First-principles data

* Zr3NbAl2C2 [P3m1, trigonal]: MN12-SX density of states within about 0.2 eV of the Fermi energy 0.238 states/eV per atom
* Ti3NbFe2 [P4/mmm]: r2SCAN+SOC density of states within about 0.2 eV of the Fermi energy 0.534 states/eV per atom